Compound  Space group  Method  Result
FePS  Pmn21  r2SCAN  mean on site force constant (Fe) 270 N/m; mean on site force constant (P) 222 N/m; mean on site force constant (S) 227 N/m
Ba(OH)Cl  Pnma, #62  r2SCAN  mean on site force constant (Ba) 86 N/m; mean on site force constant (O) 312 N/m; mean on site force constant (H) 274 N/m; mean on site force constant (Cl) 44 N/m
PtIn6Ge2O9  Fm-3m  r2SCAN  mean on site force constant (Pt) 253 N/m; mean on site force constant (In) 155 N/m; mean on site force constant (Ge) 564 N/m; mean on site force constant (O) 210 N/m
CrSbTe  P2_13, #198  r2SCAN  mean on site force constant (Cr) 132 N/m; mean on site force constant (Sb) 117 N/m; mean on site force constant (Te) 117 N/m
Ba3Cu2Zn2As4  P-3m1, #164  r2SCAN+rVV10  mean on site force constant (Ba) 73 N/m; mean on site force constant (Cu) 67 N/m; mean on site force constant (Zn) 67 N/m; mean on site force constant (As) 105 N/m
YBiO4  P2_1/c, #14  r2SCAN  mean on site force constant (Y) 201 N/m; mean on site force constant (Bi) 441 N/m; mean on site force constant (O) 178 N/m
MgSnSe2  R-3m, #166  r2SCAN  mean on site force constant (Mg) 48 N/m; mean on site force constant (Sn) 50 N/m; mean on site force constant (Se) 61 N/m
CuSi2P3  Imm2  r2SCAN  mean on site force constant (Cu) 117 N/m; mean on site force constant (Si) 235 N/m; mean on site force constant (P) 217 N/m